Task: estimate the r2SCAN shifted to the HSE06 gap result for Ba₂SrPoO₆ (R3̄).
Answer: index of refraction at 589 nm for light polarized perpendicular to the c-axis 2.00 and n (E ∥ c, λ = 589 nm) 1.98